BeWN₂ (Pnnm, no. 58) by DFT (r2SCAN) => V/N 8.9 A^3/atom
Sr2RuO5 (Pnma) by a test of r²SCAN's magnetic order (no splitting calculated) (remark: not an altermagnet) => HSE06 mean altermagnetic band splitting 0.000 eV
Mn₄SnTe₂(101) surface (I4/mmm, no. 139) by r²SCAN+rVV10 (remark: may be polar) => E_surf 0.82 J m-2
Cu3VO4 (C2/c), (11-2) surface by DFT (r2SCAN) => E_surf 0.52 J m-2
Pr₂PdGeRu₂O₁₂ (P312, no. 149) by r²SCAN+rVV10 (remark: 4f moments left out) => largest site-resolved magnetic moment 1.57 μ_B, volume magnetization μ0M 0.00 T, FM stabilisation energy against the most favourable competing order -15 meV per magnetic atom
Mo6Co5Si7 (Cmcm) by DFT (r2SCAN) => formation enthalpy -0.40 eV per atom
RbTlI₂Br₂ (Pnma, no. 62) by derived from DFT (r²SCAN) => Eg (r2SCAN starting point of G0W0) 1.95 eV
Co3Pd3GeSi2 (P-62m), (11-20) surface by DFT (r2SCAN) => E_surf 1.68 J m-2
Gd₃Y₅O₁₂ (P1, no. 1) by hybrid DFT (HSE06) => computed smallest valence-to-conduction band separation at the same k-point 5.44 eV
PbBi2MgO8 (Imm2) by DFT (r2SCAN) => shear modulus G 61 GPa, Young modulus 159 GPa
Y₁₁Sb₅O₂₈ (Pm, no. 6) by diffusion Monte Carlo on cohesion (with LDA's fixed nodes, against r²SCAN) => DMC correction to the cohesive energy 0.07 eV per atom
La₂Be₂GeSi(0001) surface (P-6m2, no. 187) by DFT (r2SCAN) => E_surf 1.49 J m-2